{"formula": "Ag2MgGeS4", "sg": "Pmn21", "case": "(010) surface, ending in Ag2S2 over GeS", "xc": "r2SCAN meta-GGA", "E_surf [J/m²]": 0.2}
{"formula": "2H-molybdenum disulphide", "sg": "P63/mmc, #194", "case": "magnesium-on-molybdenum substitution", "xc": "HSE06 hybrid DFT", "remark": "further charges may be stable", "acceptor ionization energy (0/-) [eV]": 0.26, "charge-state transition level (0/-) under the CBM [eV]": 1.20, "charge-state transition level (-/2-) referenced to the VBM [eV]": 0.95, "charge-state transition level (-/2-) under the CBM [eV]": 0.50}
{"formula": "sanbornite (barium disilicate)", "case": "potassium-on-barium substitution, Δμ at the growth limit of lowest defect ΔH_f", "xc": "r2SCAN with HSE06 band edges", "remark": "further charges may be stable", "defect formation energy at mid-gap [eV]": 0.10}
{"formula": "CoGa0.733Zr0.267", "sg": "Pm-3m, #221", "case": "substitutionally disordered alloy", "xc": "r2SCAN meta-GGA", "mean abs. μ_spin in Co spheres [Bohr magnetons]": 1.01}
{"formula": "monoclinic InGaZnO4 (IGZO)", "sg": "P2/m, #10", "case": "gallium antisite on the zinc site complexed with a hafnium-on-indium substitution, alloy with ordered site occupancy", "xc": "HSE06 hybrid DFT", "total magnetization for charge state q = +2 [Bohr magnetons]": 0}
{"formula": "gamma-GaSe", "sg": "R3m", "case": "Ga and Se on each other's sites, charge: 0", "xc": "r2SCAN+rVV10", "E_f (close antisite pair) [eV]": 4.00}
{"formula": "orthorhombic ordered Cd0.5Zn0.5O", "sg": "Pna21, #33", "case": "(010) facet, terminated by O over CdZn", "xc": "r2SCAN meta-GGA", "E_surf [J/m²]": 1.0}
{"formula": "CuAu-I ordered In0.5Ga0.5As", "sg": "P-4m2, #115", "case": "silicon-on-indium substitution complexed with a silicon-on-indium substitution, alloy with ordered site occupancy", "xc": "r2SCAN meta-GGA", "E_bind for (Si_In–Si_In)^•• from Si_In^• + Si_In^• (isolated defects minus complex) [eV]": -0.29}
{"formula": "Ba2WO3F4", "sg": "Cc", "case": "F vacancy, site 4a at 0.32 0.46 0.06", "xc": "r2SCAN with HSE06 band edges", "remark": "further charges may be stable", "charge-state transition level (+/0) referenced to the VBM [eV]": 4.23, "donor ionization energy (+/0) [eV]": 1.06}
{"formula": "paratellurite (tellurium dioxide)", "case": "oxygen monovacancy", "xc": "HSE06 hybrid DFT", "remark": "further charges may be stable", "charge-state transition level (2+/0) referenced to the VBM [eV]": 1.91, "charge-state transition level (2+/0) under the CBM [eV]": 2.25}
{"formula": "Ag2HgSnTe2S2", "sg": "C2", "case": "F on Te's site, in the growth that favours it most", "xc": "r2SCAN+rVV10 with HSE06 band edges", "defect formation energy at mid-gap [eV]": 0.86}
{"formula": "HfZrO4", "sg": "Pc", "case": "Al on Hf's site next to W on Hf's site, an ordered alloy", "xc": "HSE06 hybrid DFT", "remark": "some electrons of Al_Hf–W_Hf(-4) may be the host's own; Al_Hf–W_Hf(-4) may not be converged", "total magnetization for charge state q = -4 [Bohr magnetons]": 1}
{"formula": "triclinic ZnGa3ON3", "sg": "P1, #1", "case": "gallium antisite on the zinc site, on the 1a site, fractional coordinates 0.49, 0.5, 0.5", "xc": "HSE06 hybrid DFT", "charge-state transition level (+/0) referenced to the VBM [eV]": 2.58, "donor ionization energy (+/0) [eV]": 0.03}
{"formula": "triclinic NbSe2Cl2", "sg": "P-1, #2", "case": "bromine-on-chlorine substitution, 2i, frac. coords. 0.16 0.99 0.78, growth conditions minimizing the defect's E_form", "xc": "r2SCAN+rVV10 with HSE06 band edges", "remark": "further charges may be stable", "formation energy (charge 0, Fermi level at VBM) [eV]": 0.43}
{"formula": "cubic La-Cu-Bi compound La3Cu3Bi4", "sg": "I-43d, #220", "case": "hole trapped by its own lattice distortion", "xc": "r2SCAN+rVV10", "remark": "no self-trapped carrier was found", "trapping energy E_trap [eV]": 0.00}
{"formula": "Hg0.25Mn0.75Se", "sg": "F-43m, #216", "case": "substitutionally disordered alloy", "xc": "r2SCAN+rVV10", "ΔE_mix [meV per atom]": 7.7, "alloy interaction parameter [eV per shared site]": 0.082, "density [g/cm^3]": 5.52, "relative excess volume V^E/V_Vegard [%]": 0.0}